compound	symmetry	system	method	result
Ru2IrCo2	R3m	Au substituting for Co (next to 6 Co and 6 Ru), 7.14% Au	GGA-PBEsol	density of states within about 0.4 eV of the Fermi level 1.285 states/eV per atom; spin polarisation near the Fermi level -6.02 %; net spin moment of the cell 14.3 μB; largest spin moment on one atom 1.255 μB
tetragonal palladium(II) selenide (PdSe)	No. 84	Hf on the Pd site (Hf_Pd) (site 1 of 3), substituted fraction x = 1/16	GGA-PBEsol	density of states within about 0.4 eV of the Fermi level 0.234 states/eV per atom